Computed values

compound, space group, case, theory, remark, result, experiment
TeO2 (tellurium dioxide), "C2/c, monoclinic", -, r2SCAN+D3(BJ), -, electron effective mass m* 0.50 m₀, -
Ni2AgCu6Sn3, "Imm2, orthorhombic", -, WC, -, calculated bandgap energy 0.00 eV, -
AmI3, P63/m, -, GGA-PBEsol, -, density 7.166 g/cm^3; avg. NN distance rNN 3.165 Å; cell parameter a 8.785 Å; lattice constant c 4.325 Å; mean distance between the iodine site and the 11 closest atoms 3.677 Å, AmI3 (phase not stated): density 6.9 g/cm³
TaTi3V6W2, "R-3m, rhombohedral", "R-3m ordering, 38% unlike pairs", r²SCAN, -, density 9.002 g/cm^3; avg. NN distance rNN 2.672 Å; cell parameter a 5.075 Å; lattice constant c 49.52 Å, -
alpha-copper gallium oxide, -, -, r²SCAN, -, electron effective mass m* 0.48 m₀, -
CrPt4Ni3, "I4/mmm, tetragonal", uniaxially strained by -1.2% along [001], PET-OMat-S (machine-learned potential), -, strain energy 0.934 meV per atom; stress along the uniaxial loading direction (positive for tension) -1.829 GPa, -
AgIn3As2Te2, "P-4m2, tetragonal", applied [001]–[100] shear of +1.5%, r²SCAN, -, avg. NN distance rNN 2.701 Å; shortest Te–neighbor distance in the first coordination shell 2.767 Å; longest Te–neighbour distance in the first coordination sphere 2.818 Å, -
Sr2CaCoS6, "P21/c, monoclinic", -, GGA-PBEsol, -, magnetic moment 0.09 μ_B/atom, -
Sc2Si3Ge, Pm, -, PET-OMat-S (machine-learned potential), -, B0 86 GPa, -
CaNi2Sb2, "I4/mmm, tetragonal", -, GGA-PBEsol, -, enthalpy of formation -0.51 eV atom⁻¹, -
NiMo5, "Cmmm, orthorhombic", -, SevenNet-l3i5 (machine-learned potential), -, B0 229 GPa, -
InSn2Sb3, "Cmcm, orthorhombic", -, GGA-PBEsol, -, mean atomic volume 28.0 Å³ per atom, -
W3VS6Se2, "P3m1, trigonal", external pressure of 4 GPa, LDA, -, calculated bandgap energy 0.00 eV, -
Ba2Si3O8 (dibarium trisilicate), "P21, monoclinic", -, HSE06, -, calculated minimum direct band gap 6.284 eV, -
HfZrSe2Te2, "Cm, monoclinic", -, HSE06+D3(BJ), doubtful, calculated bandgap energy 0.21 eV, -
BaHfAsPO8, "Cm, monoclinic", under biaxial strain of +1.6% in the (100) plane, vdW-DF3-opt2, -, calculated bandgap energy 4.47 eV, -
SrSnO3 (strontium stannate), "Imma, orthorhombic", uniaxially strained by +1.2% along [010], GLLB-SC, -, electron effective mass m* 0.34 m₀, -
YFeB, "P4/nmm, tetragonal", -, LDA, doubtful; without LO-TO splitting, highest-frequency Γ mode without LO–TO splitting 612 cm^-1, -
HfMoWN3, "Imm2, orthorhombic", external pressure of 7.5 GPa, GGA-PBEsol, -, mean atomic volume 10.7 Å³ per atom, -
Hf6CuGa2, "P-62m, hexagonal", -, r²SCAN, -, electronic density of states near the Fermi level (within about 0.2 eV) 0.800 states/eV per atom, -
Ba3Ni2O5, "Cmmm, orthorhombic", -, PBEsol+DMFT, -, largest screened d-shell local moment in the paramagnetic phase 1.791 Bohr magnetons; maximum equal-time d-shell moment 1.855 Bohr magnetons, -
CaMgAu4, "F-43m, cubic", -, r2SCAN-L, -, electronic density of states near the Fermi level (within about 0.2 eV) 0.541 states/eV per atom, -
Ru3Co2, "I4/mmm, tetragonal", uniaxially strained by -1.2% along [001], HSEsol, -, calculated bandgap energy 0.00 eV, -
La2SbSe, "Fd-3m, cubic", under biaxial strain of +2.4% in the (001) plane, r2SCAN+rVV10, -, electronic density of states near the Fermi level (within about 0.4 eV) 0.472 states/eV per atom, -